With DFT-r2SCAN, we obtain for the (10-18) face of Ti₂TaC₂N (space group P6₃/mmc, No. 194) a surface energy of 2.6 J/m².

Calculations on the (012) face of Ga₃₂As₈P₂₃N (space group I222, No. 23) with DFT-r2SCAN yield a surface energy of 0.8 J/m².

With r²SCAN+rVV10, we obtain for the (0001) surface of LaCu3 (space group R-3m) a surface energy of 1.3 J/m².

Calculations on the (310) face of Ba₂Ca₂LaFe₅O₁₃ (space group Ima2, No. 46) with r²SCAN+U (remark: may be polar) yield a surface energy of 1.3 J/m².